DFT results

V4SiSe4S4 (#216), (110) face, terminated by half a layer of Se2S2 over V, V2SiSe2S2, V and Se2S2, from the bulk band edges; hybrid DFT (HSE06); electron affinity: 4.44 eV
CuNbO3 (C2/m), (110) surface, ending in O over O and NbO, from the bulk band edges; DFT (r2SCAN); electron affinity: 5.06 eV
CaGa2S4 (#70), (011) face, terminated by S over 3 S, from the bulk band edges; DFT (r2SCAN); electron affinity: 4.02 eV
Cs2DyCl5 (#62), (100) face, terminated by 2 Cl over Cs, Cl, Dy and Cs, from the bulk band edges; r²SCAN+rVV10 (remark: 4f levels left out); electron affinity: 2.04 eV
Ca2Ta2O7 (C2/m), (010) surface, ending in Ca over 2 O, from the bulk band edges; hybrid DFT (HSE06); electron affinity: 0.73 eV
LiNdTi2O6 (#26), (010) face, terminated by 2 O over O and Li, from the bulk band edges; hybrid DFT (HSE06) (remark: 4f levels left out); electron affinity: 3.08 eV
MnTiF6 (#225), (100) face, terminated by F over MnTiF4, from the bulk band edges; r²SCAN+U; electron affinity: 4.85 eV
ZrAuIn (F-43m), (311) surface, ending in half a plane of Au over Zr, from the bulk band edges; hybrid DFT (HSE06); electron affinity: 3.20 eV
NiO (#225), (100) face, terminated by NiO over NiO, from the bulk band edges; hybrid DFT (HSE06); electron affinity: 1.28 eV; vs observed: NiO (Fm-3m): electron affinity 1.8 eV
Ba2CaSnS4 (#10), (001) face, terminated by half a layer of BaSn over S, from the bulk band edges; r²SCAN+rVV10; electron affinity: 1.24 eV
Cu2InGaTe4 (#121), (001) face, terminated by half a layer of Cu over 2 Te, from the bulk band edges; hybrid DFT (HSE06); electron affinity: 4.07 eV
Ba3Al2Se6 (#15), (001) face, terminated by Ba over Se, from the bulk band edges; r²SCAN+rVV10; electron affinity: 2.17 eV
BiIn2IrO8 (#65), (010) face, terminated by 2 O over BiIn2IrO4, from the bulk band edges; hybrid DFT (HSE06); electron affinity: 5.86 eV
double perovskite LiSm2OsO6, (010) face, terminated by O over O, from the bulk band edges; hybrid DFT (HSE06) (remark: 4f levels left out); electron affinity: 3.88 eV
Co3InSnS2 (#166), (0001) face, terminated by half a layer of In over S, from the bulk band edges; DFT (r2SCAN); electron affinity: 4.45 eV
InGaVF6 (#149), (11-20) face, terminated by F over F, F and InGaV, from the bulk band edges; hybrid DFT (HSE06); electron affinity: 2.15 eV
MoSb2O6 (#2), (100) face, terminated by Sb over O and O, from the bulk band edges; hybrid DFT (HSE06); electron affinity: 3.35 eV
Y4Zr3O12 (#2), (01-2) face, terminated by 3 O over O, from the bulk band edges; DFT (r2SCAN); electron affinity: 1.93 eV
Sr5As3H (#193), (10-10) face, terminated by As over Sr, from the bulk band edges; hybrid DFT (HSE06); electron affinity: 2.78 eV
Cs2TcF6 (#164), (0001) face, terminated by Cs over 3 F, from the bulk band edges; hybrid DFT (HSE06); electron affinity: 2.09 eV
MgNi2O4 (#88), (110) face, terminated by Mg over O, from the bulk band edges; DFT (r2SCAN); electron affinity: 4.05 eV
alpha-Mg3Bi2 (P-3m1), (10-11) surface, ending in Mg over Bi, from the bulk band edges; r²SCAN+rVV10; electron affinity: 3.36 eV
LaCuOSe (P4/nmm), (001) surface, ending in half a plane of Cu over Se, from the bulk band edges; hybrid DFT (HSE06); electron affinity: 2.90 eV
RbTmS2 (#166), (10-14) face, terminated by S over RbTm, from the bulk band edges; hybrid DFT (HSE06) (remark: 4f levels left out); electron affinity: 1.93 eV